HSE06 predicts that Ir₃Co₅Ti₄ (Pm, No. 6) (remark: doubtful: it relaxed to a cell whose proportions differ from the given one's by over 8%) has a heat of formation of -0.28 eV atom⁻¹. MACE-MPA-0 (machine-learned potential) predicts that Ag₂RhMg₃ (P3̄m1, No. 164) has a heat of formation of -0.34 eV atom⁻¹. LDA predicts that Sn₃ZrO₈ (I4̄2m, No. 121) (remark: doubtful: it includes the strain energy of another functional's geometry) has a heat of formation of -2.36 eV atom⁻¹. PBEsol predicts that WZn₂O₄ (C2/c, No. 15) has a heat of formation of -1.62 eV atom⁻¹.